Task: estimate the r2SCAN result for Pt₂Cu₅Ga (Pbam, orthorhombic).
Answer: reflectivity for light of wavelength 450 nm 57 %, reflectivity for light of wavelength 550 nm 61 %, reflectivity for light of wavelength 633 nm 67 % and reflectivity for light of wavelength 650 nm 68 %

Q: What does r2SCAN give for Ba₂Pd₄AlSn (P3̄m1, trigonal)?
A: The absorption cross section per unit volume of a small sphere in water from 400 to 700 nm is 31 μm²/μm³ and the absorption cross section per unit volume of a small sphere in water from 700 to 1350 nm is 5.8 μm²/μm³.

Q: What does r2SCAN give for Mg₄RuGa₅ (I4mm, tetragonal)?
A: The hyperbolic spectral bandwidth Δ(ħω) is 0.00 eV and the mean interband ε″ (800–2500 nm) is 43.

Task: estimate the HSE06 result for Ra2LuIrO6 (Fm-3m).
Answer: computed E_g 0.89 eV

Task: estimate the r2SCAN+rVV10 result for LaInS₃ (P2₁/m, monoclinic).
Answer: In–S nearest-neighbor distance 2.45 Å and La–S nearest-neighbor distance 2.83 Å

Q: What does r2SCAN+rVV10 give for Rb₃Ce₂InSe₆ (C2/m, monoclinic)?
A: The ΔE_f is -1.66 eV per atom.

Task: estimate the r2SCAN+U result for Ba₄PuRu₃O₁₂ (R3̄m, rhombohedral).
Answer: magnetic moment 0.00 μ_B/atom

Q: What does r2SCAN give for LaPdAgSi2 (I-4m2)?
A: The mean net atomic charge of La from Bader analysis is 1.57 e, the mean net atomic charge of Pd from Bader analysis is -0.71 e, the mean net atomic charge of Ag from Bader analysis is -0.38 e and the mean net atomic charge of Si from Bader analysis is -0.24 e.